Compound, System, Theory, Remark, Bader charge of Ti (ground state) [e], "Bader charge of Ti (with the core hole, counting its charge) [e]"
TiN(100) (clean surface), "surface Ti atom (bonded to 5 N, and to O of the adsorbate; level with the adsorbate-free surface's top heavy atom) beside the adsorbed product of the step CoCp(CO)2 → Co(C5H5)(CO)* + CO*, coverage 0.86 × 10¹⁴ cm⁻²", r2SCAN on r2SCAN+rVV10 geometries, the product may have lower forms, 1.91, 1.54